Within PBE0-D3(BJ), gaseous RhCl (remark: spin-orbit coupling is treated only roughly) is found to have a broken-symmetry singlet–triplet energy difference, E(BS singlet) − E(triplet) of 27.8 kJ/mol.
Within PBE0-D3(BJ), gaseous PtBr4 (remark: a ground state's spin is unsure) is found to have a broken-symmetry singlet–triplet energy difference, E(BS singlet) − E(triplet) of 6.9 kJ/mol.
Within r2SCAN-D4//PBE0-D3(BJ), gaseous MoBr4 is found to have a broken-symmetry singlet–triplet energy difference, E(BS singlet) − E(triplet) of 39.0 kJ/mol.
Within ωB97M-V//PBE0-D3(BJ), gaseous [V(CF3)4]2 (remark: a ground state's spin is unsure) is found to have a broken-symmetry singlet–triplet energy difference, E(BS singlet) − E(triplet) of 0.1 kJ/mol.
gaseous CH2 was studied in PBE0-D3(BJ), where its broken-symmetry singlet–triplet energy difference, E(BS singlet) − E(triplet) equals 34.4 kJ/mol.
Within ωB97M(2)//PBE0-D3(BJ), gaseous NiCl2(PH3) (remark: a ground state's spin is unsure) is found to have a broken-symmetry singlet–triplet energy difference, E(BS singlet) − E(triplet) of -11.2 kJ/mol.
gaseous MoOCl2 was studied in ωB97M(2)//PBE0-D3(BJ), where its energy of the broken-symmetry singlet relative to the triplet equals 27.6 kJ/mol.
gaseous ReBr5 was studied in ωB97M(2)//PBE0-D3(BJ), where its broken-symmetry singlet–triplet energy difference, E(BS singlet) − E(triplet) equals 26.1 kJ/mol.
Within r2SCAN-D4//PBE0-D3(BJ), gaseous CrO2 is found to have a broken-symmetry singlet–triplet energy difference, E(BS singlet) − E(triplet) of 20.9 kJ/mol.
gaseous NiCl2(SMe2) was studied in ωB97M-V//PBE0-D3(BJ), where its broken-symmetry singlet–triplet energy difference, E(BS singlet) − E(triplet) equals 44.6 kJ/mol.
gaseous TiEt2 was studied in r2SCAN-D4//PBE0-D3(BJ), where its broken-symmetry singlet–triplet energy difference, E(BS singlet) − E(triplet) equals 32.4 kJ/mol.
Within ωB97M-V//PBE0-D3(BJ), gaseous [V(NMe2)4]2 (remark: a ground state's spin is unsure) is found to have a broken-symmetry singlet–triplet energy difference, E(BS singlet) − E(triplet) of 0.0 kJ/mol.
gaseous [VPh4]2 was studied in PBE0-D3(BJ) (remark: a ground state's spin is unsure), where its broken-symmetry singlet–triplet energy difference, E(BS singlet) − E(triplet) equals 0.0 kJ/mol.
gaseous [VF4]2 was studied in r2SCAN-D4//PBE0-D3(BJ) (remark: a ground state's spin is unsure), where its broken-symmetry singlet–triplet energy difference, E(BS singlet) − E(triplet) equals 0.6 kJ/mol.
gaseous Ni(tmeda)Cl2 (tmeda: tetramethylethylenediamine) was studied in PBE0-D3(BJ), where its energy of the broken-symmetry singlet relative to the triplet equals 69.0 kJ/mol.
Within PBE0-D3(BJ), gaseous MoEt4 is found to have a broken-symmetry singlet–triplet energy difference, E(BS singlet) − E(triplet) of 42.9 kJ/mol.
Within r2SCAN-D4//PBE0-D3(BJ), gaseous PtF6 (remark: spin-orbit coupling is treated only roughly) is found to have a broken-symmetry singlet–triplet energy difference, E(BS singlet) − E(triplet) of 14.2 kJ/mol.
Within ωB97M-V//PBE0-D3(BJ), gaseous PdF2 (remark: spin-orbit coupling is treated only roughly; a ground state's spin is unsure) is found to have a broken-symmetry singlet–triplet energy difference, E(BS singlet) − E(triplet) of 4.0 kJ/mol.
Within ωB97M(2)//PBE0-D3(BJ), gaseous [WI5]2 (remark: a ground state's spin is unsure) is found to have a broken-symmetry singlet–triplet energy difference, E(BS singlet) − E(triplet) of 0.4 kJ/mol.
Within ωB97M(2)//PBE0-D3(BJ), gaseous Ru(dmamp)2 (dmamp: 1-dimethylamino-2-methyl-2-propoxo) is found to have a broken-symmetry singlet–triplet energy difference, E(BS singlet) − E(triplet) of 0.1 kJ/mol.
gaseous CoCp(CO)(thf) (thf: tetrahydrofuran) was studied in ωB97M-V//PBE0-D3(BJ) (remark: a ground state's spin is unsure), where its broken-symmetry singlet–triplet energy difference, E(BS singlet) − E(triplet) equals 31.9 kJ/mol.
gaseous TiH2 was studied in PBE0-D3(BJ), where its broken-symmetry singlet–triplet energy difference, E(BS singlet) − E(triplet) equals 38.3 kJ/mol.
Within ωB97M(2)//PBE0-D3(BJ), gaseous ReCl5 is found to have a broken-symmetry singlet–triplet energy difference, E(BS singlet) − E(triplet) of 27.6 kJ/mol.
gaseous PtBr2 was studied in ωB97M(2)//PBE0-D3(BJ) (remark: spin-orbit coupling is treated only roughly), where its broken-symmetry singlet–triplet energy difference, E(BS singlet) − E(triplet) equals 23.6 kJ/mol.